According to DFT (r2SCAN), LiCu2AgO4 [Pmm2] (remark: doubtful: the cell and its end members may not have kept one structure) has a ΔE_mix vs. Pmmm Cu3AgO4 and Pmmm Li3AgO4 of -97.06 meV per atom.
At the hybrid DFT (HSE06) level, orthorhombic Li2CuAgO4 [Pmm2] (remark: doubtful: it includes the strain energy of another functional's geometry) shows a ΔE_mix vs. Pmmm Cu3AgO4 and Pmmm Li3AgO4 of -23.32 meV per atom.